fcc Au (110)/orthorhombic Ba2ZnSb2 (011) stack, lattice match 4 by r²SCAN+rVV10 (remark: this method failed a lab check: work of separation) → work of separation (WoS) 1.72 J/m^2
β-W (110)/orthorhombic Sr3GeO (100) by r²SCAN+rVV10 with HSE06 band edges (remark: this method failed a lab check: a barrier's change between two metals on one substrate) → Schottky barrier to the conduction band 0.311 eV, Schottky barrier to the valence band 0.346 eV
cubic ZrN (100)/zircon-type HfSiO4 (101) stack, lattice match 2 by r²SCAN+rVV10 → minimum atom–atom distance between film and substrate 2.16 Å, potential step due to the interface dipole -0.354 eV
monolayer MoTe2 on Pd(100) by r²SCAN+rVV10 with HSE06 band edges (remark: this method failed a lab check: a barrier's change between two contacts, against spectra) → Schottky barrier to the conduction band 0.839 eV, Schottky barrier to the valence band 0.536 eV
calcite-type ZnCO3 by r2SCAN → high-frequency dielectric constant ε_∞ (r2SCAN) 3.25
I-42m Cu2WS4(001) on P-31m CaSb2O6(10-12) by r²SCAN+rVV10 → work of separation (WoS) 0.321 J/m^2, minimum atom–atom distance between film and substrate 2.90 Å, potential step due to the interface dipole -0.722 eV
I4/mmm TaNi2(001) on Pnma Pd3B(110) by r²SCAN+rVV10 → work of separation (WoS) 4.06 J/m^2, minimum atom–atom distance between film and substrate 1.92 Å, contact potential difference Φ(TaNi2) − Φ(Pd3B) 0.253 eV
cubic CdTe (110) on top of cubic ScPdSb (110) by r²SCAN+rVV10 with HSE06 band edges → valence band offset of CdTe with respect to ScPdSb -1.53 eV, conduction band offset of CdTe with respect to ScPdSb -0.637 eV
Mn5Ni8Sn3 [R-3m] by r2SCAN → magnetic moment 1.43 Bohr magnetons per atom
orthorhombic CaNb2O4 (010) on top of tetragonal CuAlS2 (101) by r²SCAN+rVV10 with HSE06 band edges → valence band offset of CaNb2O4 with respect to CuAlS2 2.01 eV, conduction band offset of CaNb2O4 with respect to CuAlS2 0.964 eV
tetragonal ScNdSb [#139] by r2SCAN → r2SCAN work of adhesion to Cu(111) 1.69 J/m^2, γ_int with Cu(111) (r2SCAN) 0.63 J/m^2, wetting ratio with the copper (111) surface calculated using the r²SCAN meta-GGA 0.54
rhombohedral CsICl2 (11-20)/rhombohedral Sb2Te3 (0001) stack by r²SCAN+rVV10 → work of separation (WoS) 0.227 J/m^2, minimum atom–atom distance between film and substrate 3.88 Å, potential step due to the interface dipole 0.0292 eV